First-principles data

According to evGW0@PBEsol, Mg2CdO3 in P-3m1, #164 (4 GPa) has a theoretical bandgap energy of 4.08 eV.
At the LDA level, RbK5P2 in P3m1, #156 ((0001) biaxial strain, ε = -1.5%) shows an E(ε) − E(0) of 2.272 meV atom⁻¹ and a ⟨σ∥⟩ (tension positive) of -0.731 GPa.
According to PET-OMAD-S (machine-learned potential), Cd2Zn2STe3 in P3m1, #156 (remark: without LO-TO splitting) has a maximum zone-center phonon frequency (no LO-TO splitting) of 277 cm⁻¹.
According to r2SCAN+SOC, CaAg2In in Fm-3m, #225 has an average DOS within approximately ±0.2 eV of the Fermi level of 0.411 states/eV per atom.
At the r2SCAN+D3(BJ) level, Hg3Zn3Se2S2Te2 in Cm shows a formation energy per atom of -0.46 eV atom⁻¹.
At the HSE06 level, Ru2SiP in P4/mmm, #123 (remark: doubtful: it includes the strain energy of another functional's geometry) shows a formation energy per atom of -0.54 eV atom⁻¹.
At the PBEsol level, LaAsS2 in Cm, #8 shows a shear sound speed (polycrystalline) of 1.821 km s⁻¹ and a Debye characteristic temperature from elastic data of 197.1 K.
At the LDA level, BaCaSn3O8 in Cm, #8 shows a theoretical bandgap energy of 2.10 eV.